DFT results

cubic Rh4Cd3Pb (Im-3m, No. 229) / r²SCAN, intrinsic part, bands filled at 300 K / spin Hall conductivity in r2SCAN: 386 ħ/e S/cm / spin Hall conductivity in r2SCAN with the spin along its own flow: 0 ħ/e S/cm